First-principles data

zinc(II) selenide by B3LYP -> computed minimum direct energy gap 2.628 eV; vs experiment: band gap 2.7 eV (p-type)
Sc2TaVO8 [I-4] by PBE0 -> computed minimum direct energy gap 4.856 eV